Calculated properties

Compound; Space group; Case; Method; Remark; Result
PdNi₃; No. 12; NM calculation; LDA; -; calculated band-gap energy 0.00 eV
W3MoO12; Pmmm; -; vdW-DF; -; mean atomic volume 14.2 Å^3/atom
ZrNbF₆; No. 225; with the lattice vectors of TiNbF₆; LDA; doubtful: a missing or small moment may come from starting with too little spin, or none; density of electronic states g(E) within roughly 0.2 eV on either side of the Fermi level 0.894 states/eV per atom
VZnCd2Pb3; C2/m; -; PBEsol; not the ground state; net spin moment 0.35 μ_B/atom